Computed values

- C22H14N4O4 (P-1, triclinic): r2SCAN+rVV10 elastic constant (C24) 3.7 GPa, elastic constant (C25) -3.2 GPa, elastic constant (C26) -17.4 GPa, elastic constant (C34) 10.6 GPa, elastic constant (C35) -3.7 GPa, elastic constant (C36) -3.1 GPa
- Rh3Mn2V (Pmmm, orthorhombic): r²SCAN field gradient Vzz (V) -1.28 ×10²¹ V/m², field gradient's asymmetry (V) 0.98, quadrupole coupling size (V) 1.61 MHz, highest NQR line (V) 0.309 MHz, field gradient Vzz (Mn) -0.94 ×10²¹ V/m², field gradient's asymmetry (Mn) 0.58
- C13H12N2O (P-1, triclinic): r2SCAN+rVV10 distance to the next valence band 0.01 eV
- RuFeNb6 (I4/mmm, tetragonal), Mössbauer signal from 99Ru nuclei: r²SCAN isomer shift against Ru metal (Ru) 0.18 mm/s, quadrupole coupling (Ru) -0.61 mm/s, field gradient Vzz (Ru) -7.85 ×10²¹ V/m², field gradient's asymmetry (Ru) 0.00